First-principles data

compound	symmetry	method	formation energy [eV per atom]
K3GaCl6	Cmc21	r2SCAN+rVV10	-1.91
KTl2CuCl5	I4cm	r2SCAN+U+rVV10	-1.24
La3ZnGa2	P4/mmm	r²SCAN	-0.52
BaAgAuTe2	Cmme	r2SCAN+rVV10	-0.81
Sc3NbN4	Cmmm	r²SCAN	-1.98
double perovskite Ca2LuNbO6	-	r²SCAN	-3.40
BaPt2Au	R-3m	r²SCAN	-0.64
Y2ScIr4Ga3	P-4m2	r²SCAN	-0.85
brannerite-type CuV2O6	C2/m	r²SCAN	-2.12
KPbIF2	Cmcm	r²SCAN	-2.25
Mg6ZnAl2	P-62m	r²SCAN	-0.02
MnTiSe3	P21/m	r2SCAN+rVV10	-1.07